First-principles data

rutile titanium dioxide, complex of a substitutional aluminum impurity at the titanium site and a substitutional fluorine impurity at the oxygen site, charge +1, spin 1/2, about C1 symmetry, nucleus: O with 1 Al at 1.94 Å and 2 Ti at 2.16 to 2.17 Å, with the most spin by r2SCAN on HSE06 geometries (remark: in a test radical the isotropic part was over 25% off the all-electron value) -> isotropic ¹⁷O HFCC -98.6 MHz, axial component of the ¹⁷O hyperfine tensor, (A∥ − A$_{iso}$)/2 -119 MHz